First-principles data

[optB88-vdW] NbBSe [No. 166]: density of states within about 0.2 eV of the Fermi energy = 0.233 states/eV per atom
[TM] CsZnP [No. 194]: V/N = 27.4 A^3/atom